Computed values

interstitial-type H defect near the boundary of non-crystalline HfO2 on non-crystalline Al2O3, 1.0 Å into the amorphous Al2O3 from interface 1, bonded to 1 O at charge +1, bonded to 1 Al + 1 Hf at charge -1 / HISS (remark: one site in one model; shallow levels aren't counted) / stable charge state at the a-HfO2 VBM 1 e / equilibrium charge state at EF = EC in a-HfO2 -1 e